We ran r2SCAN on La₃N₂Se (space group P-3m1) and found that its unscreened plasma energy of free electrons is 3.12 eV, its least unscreened plasma energy over polarisations is 0.95 eV, its lowest plasmon is 1.46 eV, its interband onset is 0.62 eV, its width of clear window above plasmon is 0.00 eV and its sunlight absorbed by an opaque piece is 66 %.
We ran r2SCAN on SrGaOsO₅ (space group C2/c) and found that its energy above hull is 0.0 meV/atom, its cohesive energy is 5.40 eV/atom, its density is 6.79 g/cm³ and its formation energy with spin-orbit coupling is -2.035 eV/atom.